Simulation summary

When initially clean Au(100) after adsorption of 3.0 F atoms per nm² (periodic surface cell, 1.34 nm² in area) is calculated with r2SCAN+rVV10 (remark: from a provisional projection), the ICOHP(F-Au), mean for added F bonded to 2 Au is -1.31 eV and the average F–Au ICOBI of added F atoms coordinated to 2 Au is 0.17.